Calculated properties

The initial uptake of PH3 with no inhibitor on 2×1 reconstruction of Ge(100) saturated with one H per dimer atom, compared against amorphous SiO$_2$ carrying 4.1 OH per nm² (at 10 Pa precursor) was studied in transition-state theory on ωB97M-V//r2SCAN+rVV10 (no better than guessing on published processes) (remark: r2SCAN+rVV10 missed its lab check on sticking probabilities; first steps on ideal surfaces, not a film's selectivity; one patch of a glass that a learned potential made; the limits are for a further step that takes 1 s or no time; the slab has a lower form; this approach missed its lab check on selectivity), where its lower limit of log10 of the uptake rate on H-terminated Ge over that on SiO2 (400 °C) equals 4.1, its lower limit of log10 of the uptake rate on H-terminated Ge over that on SiO2 (500 °C) equals 1.9, its lower limit of log10 of the uptake rate on H-terminated Ge over that on SiO2 (600 °C) equals 0.2, its upper limit of log10 of the uptake rate on H-terminated Ge over that on SiO2 (400 °C) equals 8.3, its upper limit of log10 of the uptake rate on H-terminated Ge over that on SiO2 (500 °C) equals 8.8 and its upper limit of log10 of the uptake rate on H-terminated Ge over that on SiO2 (600 °C) equals 8.2.